Computed values

Formula, Case, Method, Remark, "Transition-state level on the energy profile, with the gas-phase reactant as zero [eV]"
CH₃OH* → CH₂OH* + H* on Mo(110) precovered with 7.1 F/nm², simulation cell of 1.12 nm² in the surface plane, RPBE//rev-vdW-DF2, "the barrier may be too high, as the path starts above the reactants' lowest state; the layer rearranges into a higher form than its reference, and a lower one may exist; any barrier to entering the layer is left out", 1.02